1. α-zinc(II) chloride: r²SCAN+rVV10 mh (∥ ab) 2.0 mₑ, mh* along c 1.9 mₑ
2. magnesium fluosilicate (P-31c): DFT-r2SCAN mh (∥ ab) 35 mₑ, mh* along c 7.0 mₑ
3. LiScF4 (I41/a): DFT-r2SCAN mh (∥ ab) 17 mₑ, mh* along c 2.1 mₑ
4. Mg3Li2Cl8 (C2/m): DFT-r2SCAN hole effective mass at 20° from the a* axis 0.96 mₑ, b-axis hole mass mh,b 4.8 mₑ, hole eff. mass (20° from c) 8.6 mₑ